Calculated properties

MGGAC predicts that a (110) slab of Sr5Ca2 in C2/m (10.6 Å thick) has a vacuum work function of 2.65 eV.
rev-vdW-DF2 predicts that the (001) surface of WPd12 in Im-3 (11.0 Å film) has a vacuum work function of 5.23 eV.
v2-sregTM gives the (100) surface of InSn3 in I4/mmm (4.7 Å film) (remark: doubtful) a vacuum work function of 4.45 eV.
r²SCAN+SOC predicts that a (110) slab of Nb2W6Mo3 in C2/m (8.8 Å thick) has a vacuum work function of 4.37 eV.
DFT (r2SCAN) predicts that a (100) slab of ordered Sr0.5Ca0.5Si2 in I-4m2 (8.6 Å thick) has a vacuum work function of 3.22 eV.
MS-B86bl gives a (110) film of MgY2Ag (about 10 Å thick) a vacuum work function of 3.52 eV.
WC predicts that a (101) slab of Y3PdCu2 in P4/mmm (9.8 Å thick) has a vacuum work function of 3.45 eV.
DFT-PBEsol gives a (101) slab of Nb5WMn4 in P4/mmm (6.0 Å thick) (remark: doubtful: the cells may be in different spin or electronic states, so their differences needn't come from the stated change) a vacuum work function of 4.09 eV.
MS-B86bl gives a (110) slab of NbIr4Al5 in P4/mmm (8.4 Å thick) a vacuum work function of 4.75 eV.
DFT-PBEsol predicts that a (010) slab of Hf2PtAu in P21/m (8.7 Å thick) has a vacuum work function of 4.26 eV.
hybrid DFT (HSE06) predicts that a (100) slab of Ti2PdSi2 in P4/mbm (12.4 Å thick) has a vacuum work function of 3.65 eV.
DFT (r2SCAN) gives a slab model of the (001) surface of TiRh (~8 Å thick) a vacuum work function of 4.44 eV.
hybrid DFT (HSE06) gives a (100) slab of YIr2GaSi in P4/nmm (6.1 Å thick) a vacuum work function of 4.28 eV.
DFT-PBEsol gives a (10-10) slab of MgY3N in R-3c (3.9 Å thick) a vacuum work function of 2.88 eV.
BEEF-vdW predicts that a (100) slab of CaNiAsN in P4/nmm (7.3 Å thick) has a vacuum work function of 3.44 eV.
BLYP gives a (10-10) slab of La3RuIn in P63/mmc (19.5 Å thick) a vacuum work function of 1.95 eV.
vdW-DF3-opt1 gives the (100) surface of Ba3Sn2 in P43212 (13.1 Å film) a vacuum work function of 2.85 eV.
v2-sregTM gives a (100) slab of TiNi5Cu2 in I4/mmm (7.2 Å thick) a vacuum work function of 4.70 eV.
DFT-PBEsol gives a freestanding sheet of Ni5SiSe2 a vacuum work function of 4.61 eV.
DFT (LDA) predicts that a (100) film of HfTa2Al2 (about 11 Å thick (on the ordered crystal's own axes)) has a vacuum work function of 4.38 eV.
DFT (LDA) predicts that a (11-20) slab of ZrInSeS in R3m (5.4 Å thick) (remark: doubtful) has a vacuum work function of 4.23 eV.
DFT (r2SCAN) predicts that the (100) surface of Pu2Pt2In in P4/mbm (7.6 Å film) (remark: not the ground state) has a vacuum work function of 3.12 eV.
hybrid DFT (HSE06) predicts that a (100) slab of GdCuGa3 in I4mm (8.2 Å thick) has a vacuum work function of 4.18 eV.
DFT (r2SCAN) gives a (11-20) slab of SrCu3 in P63/mmc (10.4 Å thick) a vacuum work function of 3.26 eV.
DFT (LDA) predicts that the (11-20) surface of SrMgZn2 in R-3m (6.9 Å film) has a vacuum work function of 2.95 eV.
DFT-PBEsol gives the (010) surface of LaY5Bi6 in C2/m (6.7 Å film) a vacuum work function of 3.86 eV.
HSEsol gives a (100) slab of Ta2Au in Fmmm (9.1 Å thick) a vacuum work function of 3.98 eV.
DFT-PBEsol predicts that the (101) surface of MnPt4Ni5 in P4/m (9.2 Å film) has a vacuum work function of 4.96 eV.
DFT (r2SCAN) gives a slab model of the (001) surface of Ba3Ag2Sn2 (thickness ≈ 8 Å, indices referred to the ordered cell, Si substituted for the outermost Sn) a vacuum work function of 2.20 eV.
DFT-PBEsol gives a (100) slab of MoCo2Pt in I-4m2 (7.3 Å thick) a vacuum work function of 4.96 eV.
hybrid DFT (HSE06) predicts that a (001) slab of CaRhSn2 in Cmcm (3.7 Å thick) has a vacuum work function of 4.29 eV.
When Pt (Fm-3m) is measured, the work function is 5.3 eV (in vacuum). TM predicts that a (10-11) slab of platinum in P63/mmc (8.6 Å thick) has a vacuum work function of 5.53 eV.